First-principles data

DFT-r2SCAN run on berthierite (FeSb2S4), (103) slab, S-terminated, with Fe2SbS beneath finished: change in distance of the outermost S atoms from the slab midplane on relaxation = 0.17 Å
DFT-r2SCAN run on Ba2Si3O8 in P2_1/c, neutral vacancy on the barium sublattice (VBa), Wyckoff 4e, x = 0.08, y = 0.23, z = 0.11, barium-rich growth conditions finished: unrelaxed E_form = 11.72 eV, change in total magnetization = 2 Bohr magnetons